| Formula | Symmetry | Functional | Enthalpy of formation [eV per atom] |
|---|---|---|---|
| YAuTe2 | Cm | r2SCAN+rVV10 | -1.0 |
| CsRhCdH6 | P312 | r2SCAN meta-GGA | -0.2 |